Simulation summary

aqueous cleavage of the Si-H bond of SiH-H on an edge of a ten-atom cage cut from silicon and capped with H, as on a (100) face (a cluster model of silicon) by F⁻, 3 added explicit waters, c(etchant) = 1 mol/L, along the associative path; r²SCAN-D4/SMD//B3LYP-D4 (remark: this method missed its lab check); free energy of the pre-reaction complex with respect to the isolated reactants at 25 °C: 30.6 kJ mol⁻¹; Gibbs free energy of the first transition state (Si-F bond formation) relative to the separated reactants at 25 °C: 55.9 kJ mol⁻¹; free energy of the adduct intermediate relative to the isolated reactants at 25 °C: 46.3 kJ mol⁻¹; ΔG(TS2, Si–H cleavage + H transfer) vs. separated reactants at 25 °C: 103.1 kJ mol⁻¹; product-complex free energy at 25 °C, referenced to the free reactants: -17.0 kJ mol⁻¹
aqueous-phase Ge–H bond breaking by F⁻ attack on a GeH(GeH3)F–H cluster representing germanium, 3 added explicit waters, c(etchant) = 1 mol/L, along the associative path; ωB97M-V/C-PCM//B3LYP-D4 (remark: this method missed its lab check); free energy of the pre-reaction complex with respect to the isolated reactants at 25 °C: 47.5 kJ mol⁻¹; free energy of the adduct intermediate relative to the isolated reactants at 25 °C: 8.0 kJ mol⁻¹; ΔG(TS2, Ge–H cleavage + H transfer) vs. separated reactants at 25 °C: 161.0 kJ mol⁻¹; product-complex free energy at 25 °C, referenced to the free reactants: -14.3 kJ mol⁻¹
aqueous cleavage of the Si-O bond of Si(OH)3-OAs(OH)2 (a cluster model of arsenic-doped oxide) by acid hydrolysis with H3O⁺, 3 added explicit waters, c(etchant) = 1 mol/L, along the associative path; ωB97M-V/C-PCM//B3LYP-D4 (remark: this method missed its lab check; probably too high, as the hydronium must stay beside the bond); free energy of the pre-reaction complex with respect to the isolated reactants at 25 °C: 27.6 kJ mol⁻¹; G(TS1) − G(separated reactants) for Si–O bond formation with H transfer at 25 °C: 73.8 kJ mol⁻¹; free energy of the adduct intermediate relative to the isolated reactants at 25 °C: 73.6 kJ mol⁻¹; relative Gibbs energy of TS2 (Si-O cleavage and H transfer, 25 °C, separated reactants = 0): 76.5 kJ mol⁻¹; product-complex free energy at 25 °C, referenced to the free reactants: 38.5 kJ mol⁻¹
the aqueous cleavage of the Si-H bond of Si(BH3⁻)(SiH3)(OH)-H (a cluster model of silicon with boron) by OH⁻, 3 further explicit waters, etchant at 1 mol/L, associative path; PBE0-D3(BJ)/SMD//B3LYP-D4 (remark: this method missed its lab check; continuum solvation is poor at so high a charge); free energy of the pre-reaction complex with respect to the isolated reactants at 25 °C: 18.6 kJ mol⁻¹; Gibbs free energy of the first transition state (Si-O bond formation) relative to the separated reactants at 25 °C: 75.7 kJ mol⁻¹; Gibbs free energy of the first intermediate (adduct) relative to the separated reactants at 25 °C: 71.2 kJ mol⁻¹; Gibbs energy of the Si–H cleavage transition state (TS2) at 25 °C measured from the reactants at infinite separation: 77.6 kJ mol⁻¹; free energy of intermediate 2, with the bond cleaved and a new group on the centre, relative to the isolated reactants at 25 °C: 31.6 kJ mol⁻¹; free energy of the H-transfer transition state TS3 relative to the isolated reactants at 25 °C: 37.9 kJ mol⁻¹
acid hydrolysis of the Si–N bond in the silicon nitride cluster model SiF3-NHSiH3 by H3O⁺ in aqueous solution, 3 added explicit waters, c(etchant) = 1 mol/L, along the associative path; r²SCAN-D4/SMD//B3LYP-D4 (remark: this method missed its lab check; probably too high, as the hydronium must stay beside the bond); free energy of the pre-reaction complex with respect to the isolated reactants at 25 °C: 33.4 kJ mol⁻¹; Gibbs free energy of the first transition state (Si-O bond formation) relative to the separated reactants at 25 °C: 49.0 kJ mol⁻¹; Gibbs free energy of the first intermediate (adduct) relative to the separated reactants at 25 °C: 41.8 kJ mol⁻¹; free energy of the second transition state (2 hydrogen transfers) with respect to the isolated reactants at 25 °C: 40.9 kJ mol⁻¹; product-complex free energy at 25 °C, referenced to the free reactants: -29.4 kJ mol⁻¹
the aqueous oxidation of the Ge-Ge bond of GeH2(OH)-GeH3 (a cluster model of germanium) by HO2⁻, 3 further explicit waters, etchant at 1 mol/L, one-step oxidation; PBE0-D3(BJ)/SMD//B3LYP-D4 (remark: this method missed its lab check); free energy of the pre-reaction complex with respect to the isolated reactants at 25 °C: 11.4 kJ mol⁻¹; Gibbs energy of the transition state relative to the separated reactants (2 Ge-O bonds form, Ge-Ge breaks, O-O breaks and H transfer, 25 °C): 71.8 kJ/mol; product-complex free energy at 25 °C, referenced to the free reactants: -339.3 kJ mol⁻¹
aqueous cleavage of the Si-O bond of Si(OH)3-OGe(OH)3 (a cluster model of SiGe's oxide) by water (helped by H3PO4), 3 added explicit waters, c(etchant) = 1 mol/L, along the associative path; ωB97M-V/C-PCM//B3LYP-D4 (remark: this method missed its lab check); free energy of the pre-reaction complex with respect to the isolated reactants at 25 °C: 29.7 kJ mol⁻¹; Gibbs free energy of the first intermediate (adduct) relative to the separated reactants at 25 °C: 54.8 kJ mol⁻¹; free energy of the second transition state (2 hydrogen transfers) with respect to the isolated reactants at 25 °C: 79.7 kJ mol⁻¹; second-intermediate free energy referenced to the free reactants (adduct, 25 °C): 71.9 kJ mol⁻¹; free energy of the H-transfer transition state TS3 relative to the isolated reactants at 25 °C: 71.9 kJ mol⁻¹; Gibbs energy ΔG at 25 °C of the third intermediate (an adduct) referenced to infinitely separated reactants: 70.8 kJ mol⁻¹
HF-promoted Si–N hydrolysis of the silicon nitride model cluster Si(OH)3-NH2 in water, 3 added explicit waters, c(etchant) = 1 mol/L, along the associative path; DLPNO-CCSD(T)/CBS//B3LYP-D4 plus ωB97M-V/SMD solvation (remark: this method missed its lab check); free energy of the pre-reaction complex with respect to the isolated reactants at 25 °C: 7.9 kJ mol⁻¹; Gibbs free energy of the first transition state (Si-O bond formation) relative to the separated reactants at 25 °C: 21.1 kJ mol⁻¹; free energy of the adduct intermediate relative to the isolated reactants at 25 °C: 1.6 kJ mol⁻¹; relative Gibbs energy of TS2 (Si-N cleavage and H transfer, 25 °C, separated reactants = 0): 10.6 kJ mol⁻¹; product-complex free energy at 25 °C, referenced to the free reactants: -56.1 kJ mol⁻¹
the aqueous cleavage of the Si-O bond of Si((CH2)3NH2)(OH)2-OSiH3 (a cluster model of a low-k film or a silane's monolayer) by HF2⁻, 3 further explicit waters, etchant at 1 mol/L, associative path; LC-ωPBE-D3(BJ)/SMD//B3LYP-D4 (remark: this method missed its lab check); free energy of the pre-reaction complex with respect to the isolated reactants at 25 °C: -4.3 kJ mol⁻¹; Gibbs free energy of the first transition state (Si-F bond formation) relative to the separated reactants at 25 °C: 34.1 kJ mol⁻¹; free energy of the adduct intermediate relative to the isolated reactants at 25 °C: 20.7 kJ mol⁻¹; Gibbs energy of the Si–O cleavage transition state (TS2) at 25 °C measured from the reactants at infinite separation: 50.7 kJ mol⁻¹; product-complex free energy at 25 °C, referenced to the free reactants: 16.6 kJ mol⁻¹
the aqueous cleavage of the In-O bond of In(OH)2(H2O)-OZn(OH)(H2O)2 (a cluster model of an oxide of In, Ga, Zn or Sn, such as IGZO or ITO) by OH⁻, 3 further explicit waters, etchant at 1 mol/L, hydrolysis; PBE0-D3(BJ)/SMD//B3LYP-D4 (remark: this method missed its lab check; includes the metal's uptake of water; the metal may hold too few waters; forms with a further bridge, which can be much lower, were left out); free energy of the pre-reaction complex with respect to the isolated reactants at 25 °C: -32.8 kJ mol⁻¹; ΔGTS relative to the free reactants for In–O bond scission at 25 °C: 1.5 kJ mol⁻¹; product-complex free energy at 25 °C, referenced to the free reactants: -17.2 kJ mol⁻¹
acid hydrolysis of the Si–Ge bond in the SiGe cluster model Si(GeH3)(OH)2-GeH3 by aqueous H3O⁺, 1 M etchant, +3 explicit H2O, direct reaction, no adduct formed; ωB97M-V/C-PCM//B3LYP-D4 (remark: this method missed its lab check; probably too high, as the hydronium must stay beside the bond); free energy of the pre-reaction complex with respect to the isolated reactants at 25 °C: 38.5 kJ mol⁻¹; ΔG‡(TS1) from separated reactants for Si–O formation, Si–Ge cleavage and H transfer at 25 °C: 150.5 kJ mol⁻¹; Gibbs free energy of the intermediate (bond cleaved, new group on the central atom) relative to the separated reactants at 25 °C: 128.7 kJ mol⁻¹; product-complex free energy at 25 °C, referenced to the free reactants: -36.6 kJ mol⁻¹
the aqueous cleavage of the Al-O bond of [Al(OH)(H2O)4-OH2]²⁺ by water, 3 further explicit waters, in pure water, water exchange; DLPNO-CCSD(T)/CBS//B3LYP-D4 plus ωB97M-V/SMD solvation (remark: this method missed its lab check; continuum solvation is poor at so high a charge); free energy of the pre-reaction complex with respect to the isolated reactants at 25 °C: -12.3 kJ mol⁻¹; ΔGTS relative to the free reactants for Al–O bond scission at 25 °C: 16.8 kJ mol⁻¹; product-complex free energy at 25 °C, referenced to the free reactants: -14.5 kJ mol⁻¹